First-principles data

We ran rev-vdW-DF2//r2SCAN+rVV10 on the reaction O-H* + Hf(MeCp)2Me(OMe) → O-Hf(MeCp)2Me* + MeOH (Hf(MeCp)2Me(OMe) = methoxo(methyl)bis(methylcyclopentadienyl)hafnium) at a full inhibitor layer of ethanol (bound by EtOH + OH* → C2H5O* + H2O; 5.9 per nm²), less one molecule per cell, on OH-terminated amorphous HfO<sub>2</sub> (6.7 OH nm⁻²) (in-plane cell area 1.19 nm²) (remark: not checked against measurements; a spectator ligand has slipped on or left its metal; one patch of a glass that a learned potential made) and found that its transition-state level, with the zero of energy at the separated reactants is 2.09 eV, its energy barrier with respect to the adsorbed state is 2.90 eV, its inhibitor-induced shift in transition-state energy (inhibited minus uninhibited surface, each at its best site) is 2.58 eV, its adsorbed-product state energy with respect to the isolated reactants is 2.08 eV and its overall reaction energy, separated reactants to separated products is 2.25 eV.
When the reaction [C4H9S]* + HfCp(NMe2)3 → NMe2* + [C4H9S]Hf(C5H5)(NMe2)2 (HfCp(NMe2)3 = (cyclopentadienyl)tris(dimethylamido)hafnium) at a full inhibitor layer of butanethiol (bound by BuSH → C4H9S* + ½ H2; 6.1 per nm²) on clean tungsten (110) surface (in-plane cell area 1.48 nm²) is calculated with optB88-vdW//r2SCAN+rVV10 (remark: not checked against measurements; an inhibitor lifts off the surface, over an unknown barrier; from a constrained structure, not a true saddle), the transition-state level, with the zero of energy at the separated reactants is 7.91 eV and the energy barrier with respect to the adsorbed state is 8.63 eV.